Crystal	Case	Method	Remark	Intensity-weighted ⟨ν̃_harm⟩ [1/cm]
α-cristobalite SiO2(101) with 4.9 single silanols per nm²	band of the rock of CH3 bonded to N (the 3rd highest in wavenumber of 4 such; 2 modes per cell) at the reacting site after the step Hf-O-H* + SiH(NMe2)3 → Hf-O-SiH(NMe2)2* + HNMe2 (earlier: HfCl4 binds at O-H and loses Cl as HCl, then H2O replaces the grafted group's Cl with OH, releasing HCl (three times)), 1.6 nm² cell	PBEsol	such values missed their lab check in r2SCAN+rVV10; the product may have lower forms	1119